Simulation summary

Within LAK with a full core hole on r2SCAN geometries, an O atom (neighbours Ga at 1.81 Å (which has 4 O), Zn at 1.90 Å (4 O), Zn at 1.99 Å (4 O)) in a-Ga-Zn-O (cation ratio Ga:Zn = 1:1) (quenched structure 6, no defects, broadening of 1 eV, energy axis shifted so the ZnO peak matches experiment) (remark: such values missed their lab check; a learned potential made the glass) is found to have a leading-edge position of the O K-edge XAS at σ$_{abs}$ = 0.25 Mb of 532.28 eV, a centroid energy of the O K-edge absorption spectrum between 528 and 548 eV of 538.55 eV, an O K-edge NEXAFS peak position (1st of 2) of 535.2 eV and an O K-edge photoabsorption peak location (no. 2 of 2) of 545.6 eV.